r²SCAN+rVV10 gives Hf₂Sc₆Mg₃Te₁₆ [R3m] a mean atomic volume of 31.6 A^3/atom.

r²SCAN gives GaCo₃FeTi₂Ge [Cmme] a mean atomic volume of 12.2 A^3/atom.